## Ti<sub>3</sub>Ag<sub>2</sub>Al (space group #123)
HSE06 hybrid DFT results
lowest optical phonon at the zone centre (negative if imaginary): 79.88 cm⁻¹

## BiI6InRb2 (space group Fm-3m, No. 225)
evGW0@r2SCAN results
onset of strong absorption (10 per μm): 1.857 eV
reflectance at 589 nm: 32.72 %
refractive index at 589 nm: 3.339
extinction coefficient at 589 nm: 1.013
refractive index at 193 nm: 1.706
extinction coefficient at 193 nm: 0.430

## Ir<sub>4</sub>CuZnGa<sub>2</sub> (space group #123)
HSE06 hybrid DFT results
remark: doubtful: it includes the strain energy of another functional's geometry
energy of formation: -0.4 eV per atom

## TaTcIrAl (space group P-43m)
LAK results
calculated band gap: 0.0 eV

## TiTaMo<sub>4</sub> (space group #65)
rMS-RPBEl results
density of states within about 0.2 eV of the Fermi level: 0.572 states/eV per atom

## MgZn3Cd6S2Te8 (space group P1)
HSE06 hybrid DFT results
calculated band gap: 1.6 eV

## Ti6NbAl5 (space group P2/m), at 16 GPa
GGA-PBEsol results
density of states within about 0.4 eV of the Fermi level: 0.741 states/eV per atom

## cobalt digermanide (CoGe<sub>2</sub>) (space group #12), biaxially strained by +3% in the (001) plane
DFT-LDA results
density of states within about 0.2 eV of the Fermi level: 0.578 states/eV per atom

## Na<sub>2</sub>AlGaSSe<sub>3</sub> (space group #1), lattice parameters set to Cu<sub>2</sub>AlGaSSe<sub>3</sub> values
HSE06+BSE results
refractive index at 589 nm with excitons: 2.635

## palladous chloride (PdCl<sub>2</sub>) (space group #205)
GGA-PBEsol results
density: 5.300 g/cm³
mean distance to the nearest neighbour: 2.475 Å
lattice constant a: 6.057 Å
mean distance from the Cl site to its 3 nearest neighbours: 2.475 Å
measured: PdCl2 (phase not stated): density 4 g/cm³ (291 K)

## In2Al2P3Sb (space group Cm), on the lattice of Ga2Al2P3Sb
MACE-MPA-0+D3(BJ) (machine-learned potential) results
bulk modulus: 107 GPa

## K<sub>2</sub>ScH<sub>5</sub> (space group #123)
r2SCAN meta-GGA results
hole mass (harmonic mean over directions): 2.568 m_e
shear modulus (Hill average): 9.38 GPa
Young's modulus (Hill average): 23.44 GPa
elastic constant C11: 30.66 GPa
elastic constant C12: 2.27 GPa

## TiRhCoCd (space group #216)
HISS results
Poisson's ratio (Hill average): 0.299
longitudinal speed of sound in a polycrystal: 5.790 km/s
transverse speed of sound in a polycrystal: 3.098 km/s
elastic Debye temperature: 425.8 K

## YLuSn (space group #129)
GGA-PBEsol results
volume: 27 Å³ per atom

## Ge6Si5C3 (space group Cm), +2% uniaxial strain along [001], other dimensions held
GFN1-xTB (tight binding) results
density of states within about 0.4 eV of the Fermi level: 0.096 states/eV per atom

## Fe<sub>3</sub>CoPd<sub>4</sub> (space group #123)
EAM (force field) results
bulk modulus: 179 GPa

## HfNbSi<sub>4</sub>C<sub>6</sub> (space group #8)
HSE06 hybrid DFT results
remark: doubtful: it includes the strain energy of another functional's geometry
energy of formation: 0.0 eV per atom

## BNT (NaBiTi<sub>2</sub>O<sub>6</sub>) (space group #99)
GGA-PBEsol results
remark: doubtful: it relaxed to a cell whose proportions differ from the given one's by over 8%
calculated band gap: 2.4 eV
measured: Na0.5Bi0.5TiO3 (alloy, R3c): optical gap 3.03 eV (ceramic, direct-gap Tauc plot, UV-visible Tauc plot)

## Tl<sub>2</sub>VSCl<sub>5</sub> (space group #107), biaxially strained by +1% in the (001) plane
r2SCAN meta-GGA results
volume: 26 Å³ per atom

## Ni<sub>2</sub>Mo<sub>2</sub>Si<sub>3</sub>Ge (space group #99)
PET-OMat-S (machine-learned potential) results
shear modulus (Hill average): 35.74 GPa
Young's modulus (Hill average): 100.1 GPa
elastic constant C11: 197.0 GPa
elastic constant C12: 158.7 GPa
elastic constant C13: 138.1 GPa
elastic constant C33: 254.9 GPa

## BaSnSb<sub>2</sub>O<sub>8</sub> (space group #12)
mTASK results
calculated smallest direct gap: 3.776 eV

## NaBaHgBi (space group #216), biaxially strained by +0.5% in the (111) plane
MS2 results
remark: doubtful
hole mass (harmonic mean over directions): 0.194 m_e

## Mg<sub>3</sub>AuIn<sub>2</sub> (space group #123)
r2SCAN+SOC results
calculated band gap: 0.0 eV

## MgCd<sub>2</sub>Hg<sub>2</sub>Te<sub>5</sub> (space group #119), uniaxial ε_[001] = +2%, ε<sub>⊥</sub> = 0
MS2 results
calculated smallest direct gap: 0.396 eV